DFT results

CrSi2 [Fm-3m] / MACE-MPA-0 (machine-learned potential) / E_f: 0.15 eV per atom; vs expt.: CrSi2 (P6222): formation enthalpy = -23.1 kcal/mol (298 K)
La3ScGe3 [P-6m2, No. 187] / LAK (remark: doubtful: it includes the strain energy of another functional's geometry) / E_f: -0.70 eV per atom